Crystal; Space group; System; measured; Functional; Remark; Result
tetragonal TiCrN2; P4/mmm; +3.6% uniaxial strain along [001]; -; r²SCAN; -; "density of states within about 0.2 eV of the Fermi level 0.326 states/eV per atom; mean Fermi velocity 5.761 10⁵ m/s; spin polarisation near the Fermi level -13.14 %; largest spin moment on one atom 2.768 μB; energy relative to the unstrained cell 18.18 meV/atom; uniaxial stress, positive in tension 16.12 GPa"
Cu3Au-type Ni3Mn; -; -; ordered moment 3.15 μB (for Mn, atomically ordered alloy, approximate value); r2SCAN+rVV10; -; "density of states within about 0.2 eV of the Fermi level 0.484 states/eV per atom; mean Fermi velocity 4.189 10⁵ m/s; spin polarisation near the Fermi level -34.20 %; largest spin moment on one atom 3.637 μB"
MoP; P-6m2; -1% biaxial strain in the (10-10) plane; -; vdW-DF-cx; -; "density of states within about 0.2 eV of the Fermi level 0.389 states/eV per atom; mean Fermi velocity 6.221 10⁵ m/s; energy relative to the unstrained cell 4.113 meV/atom; mean in-plane stress, positive in tension -4.690 GPa"
monoclinic NiPt2HfSi4; Pm; -; -; WC; -; density of states within about 0.2 eV of the Fermi level 0.426 states/eV per atom
hexagonal Pt4GeV; P-6m2; +2.4% biaxial strain in the (0001) plane, other dimensions held; -; AM05; -; "density of states within about 0.2 eV of the Fermi level 0.942 states/eV per atom; spin polarisation near the Fermi level 28.69 %; largest spin moment on one atom 1.006 μB; energy relative to the unstrained cell 27.42 meV/atom; mean in-plane stress, positive in tension 11.76 GPa"
orthorhombic PtIrW2; Pmm2; -; -; GGA-PBEsol; -; "density of states within about 0.2 eV of the Fermi level 0.513 states/eV per atom; mean Fermi velocity 5.151 10⁵ m/s"
tetragonal Ta2Se5; I4/mmm; -; -; r2SCAN+rVV10; -; density of states within about 0.2 eV of the Fermi level 0.476 states/eV per atom
orthorhombic Co2Rh2Ru2TiTa; Pmmm; +1.2% biaxial strain in the (001) plane; -; optB88-vdW; -; density of states within about 0.2 eV of the Fermi level 1.007 states/eV per atom
tetragonal Mn2Mg2N; P4/mmm; +1% uniaxial strain along [100]; -; GGA-PBE; not the ground state; "density of states within about 0.2 eV of the Fermi level 0.609 states/eV per atom; spin polarisation near the Fermi level -20.96 %; largest spin moment on one atom 3.611 μB"
monoclinic Ni4YLuSi4; C2/m; +1.5% biaxial strain in the (001) plane, other dimensions held; -; WC; -; density of states within about 0.2 eV of the Fermi level 0.625 states/eV per atom
AuAlTeSe; P4/nmm; -; -; r²SCAN; -; density of states within about 0.2 eV of the Fermi level 0.208 states/eV per atom
monoclinic PtVS4; P2/m; -; -; PBE+D3(BJ); -; "density of states within about 0.2 eV of the Fermi level 0.431 states/eV per atom; spin polarisation near the Fermi level 74.91 %; largest spin moment on one atom 1.118 μB"